DFT results

According to GFN1-xTB (tight binding), zinc-blende Sn0.5Ge0.5 has a volume of 28 Å³/atom.

At the PET-OMat-S (machine-learned potential) level, FeCo6Pt (P4/mmm) (-0.75% biaxial strain in the (110) plane) shows a volume of 11 Å³/atom.

At the r2SCAN level, MgMn6Sn6 (P6/mmm) (no spin) shows a volume of 16 Å³/atom.

At the PBEsol level, MoSiC2 (P63mc) (-1% biaxial strain in the (10-10) plane) shows a volume of 11 Å³/atom.